Calculated properties

Calculations on C(i) in baddeleyite-type HfO2 (charge +3, spin 1/2, about C1 symmetry, nucleus: Hf with 7 O at 2.03 to 2.23 Å and 1 C at 2.62 Å, 2.62 Å from the atom with the most spin) with HSE06 hybrid DFT (remark: this charge is never the stable one; the isotropic part lacks core polarization) yield a principal component of A(¹⁷⁷Hf) with the smallest absolute value of 12.7 MHz, a ¹⁷⁷Hf HFC principal value A_ii (second largest in magnitude) of 14.0 MHz and a principal component of A(¹⁷⁷Hf) with the largest absolute value of 15.0 MHz.